Computed values

With GGA-PBEsol, we obtain for ZnCdHg2S4 (Pm) (3 + 3 superlattice) a mean distance from Cd to its 4 nearest neighbours of 2.509 Å and a mean distance from Zn to its 4 nearest neighbours of 2.367 Å.
With PBE+D4, we obtain for a 2D slab of Bi2SSe2 (two layers, turned 180°, Se over Bi) an electron affinity of 5.0 eV.
Calculations on Zn2SeTe (P-4m2) with GGA-PBEsol yield a density of 5.598 g/cm³, a mean distance to the nearest neighbour of 2.504 Å, a lattice constant a of 4.144 Å, a lattice constant c of 5.826 Å and a mean distance from Zn to its 4 nearest neighbours of 2.534 Å.
Calculations on WVSe2Te2 (P3m1) with vdW-DF-C09 yield a net magnetic moment of 0.1 μB per atom.